DFT results

Task: estimate the r2SCAN+rVV10 result for cubic NbN(100) grown on Ra(110).
Answer: work of interfacial separation 0.989 J m-2, smallest cross-interface atomic separation 2.87 Å and work function of NbN minus that of Ra 0.817 eV